Computed values

crystal & space group & system & method & result \\
\hline
hexagonal Zr$_2$S & P6$_3$/mmc & neutral vacancy on the zirconium sublattice, 24-atom simulation cell & r²SCAN+SOC & N(E) within ~0.4 eV of E$_F$ 0.587 states/eV per atom \\
monoclinic Zr$_8$C$_4$O$_3$ & C2/m & substitutional boron impurity at the carbon site (site 3 of 3), 1 of 8 replaced & DFT (r2SCAN) & a-axis lattice constant 9.304 Å; lattice constant b 9.355 Å; cell parameter along the c axis 6.583 Å; average bond length at the dopant site (6 nearest neighbors) 2.355 Å; relative change in volume per atom 0.797 % \\